Computed values

| formula | space group | method | hole Fermi surface complexity factor (HSE06) | smallest principal hole effective mass (HSE06) [m₀] | maximum effective mass of holes over all directions with the HSE06 hybrid functional [m₀] | HSE06 minimum direct VB1–VB2 splitting near the VBM [eV] | assured hole Fermi surface complexity factor (HSE06) | assured hole density-of-states effective mass (HSE06) [m₀] |
|---|---|---|---|---|---|---|---|---|
| Cd2ZnTe3 | Cc | HSE | 1.6 | 0.49 | 0.52 | 0.01 | 1.6 | 0.68 |
| Be2Si2As3P | C2, No. 5 | HSE | 1.5 | 0.32 | 0.60 | 0.01 | 1.5 | 0.54 |
| MgIn2Te4 (magnesium indium telluride) | I-4, No. 82 | HSE | 1.1 | 0.64 | 0.65 | 0.03 | 1.1 | 0.67 |
| MgCdZn2Be4Te8 | P1 | HSE | 0.9 | 0.37 | 0.99 | 0.07 | 0.9 | 0.46 |
| BeCdTe2 | Cc, No. 9 | HSE | 0.9 | 0.35 | 0.89 | 0.04 | 0.9 | 0.47 |